Computed values

Compound	Space group	System	Functional	Theoretical VBM–CBM gap [eV]	measured
TaC₂	P6/mmm, no. 191	-	r2SCAN meta-GGA	0.00	-
In₂GaP₃	P3̄m1, no. 164	-	DFT (PBEsol)	0.00	-
HAlO₂	Pmn2₁, no. 31	-	PW91	6.20	-
WAs	I41md	on the lattice of NbAs	DFT (PBEsol)	0.00	-
CsZnCl₃	Pm3̄m, no. 221	-	mBJ	3.62	-
T2-MgAl₂C₂	-	-1.6% biaxial strain parallel to (112̄0)	HSE06 hybrid DFT	2.45	-
dolomite CaMgC₂O₆	-	at 4 gigapascals	HSE06@PBE	7.31	-
wurtzite ZnS	P63mc	+1.5% biaxial strain in the (0001) plane	HSE06@PBE	3.40	unstrained ZnS (2H, P63mc): band gap = 3.91 eV (2 K, gap at Gamma)
TiVB₂	P4/mmm, no. 123	-	DFT-LDA	0.00	-
w-BN	P63mc	at 16 GPa	r2SCAN meta-GGA	5.70	BN (phase not stated) at ambient pressure: band gap = 6.4 eV (300 K, indirect)
diplatinum silicide	I4/mmm, no. 139	at 7.5 gigapascals	DFT (PBEsol)	0.00	-
indium phosphide	-	-	HSE06@PBE	1.32	band gap = 1.41 eV (direct)